First-principles data

r2SCAN run on LuSiGeTaO8 (I-4m2) finished: effective mass of electrons = 1.80 m_0
MACE-MPA-0 (machine-learned potential) run on tetragonal CaZr2Pb2 (P4/nmm, No. 129) finished: lowest zone-center optical phonon frequency (negative if imaginary) = 29.79 1/cm